Simulation summary

compound & space group & case & theory & Seebeck coefficient at 600 K (doping 1e+18 per cm³) [μV/K] & Seebeck coefficient at 600 K (doping 1e+19 per cm³) [μV/K] & Seebeck coefficient at 600 K (doping 1e+20 per cm³) [μV/K] & Seebeck coefficient at 600 K (doping 1e+21 per cm³) [μV/K] \\
\hline
HgSe$_4$Zn$_3$ & Pmn2$_1$ & p-type carriers & r2SCAN + SOC & 586 & 390 & 211 & 82 \\
N$_3$ScW & P2$_1$/m & conduction electrons & r2SCAN + SOC & -570 & -374 & -193 & -94 \\